DFT (r2SCAN) gives Ga<sub>10</sub>Ge<sub>2</sub>O<sub>19</sub> (space group Pm) a density of 4.88 g/cm³, an energy above competing phases of 59 meV/atom and a cohesive energy of 4.88 eV/atom.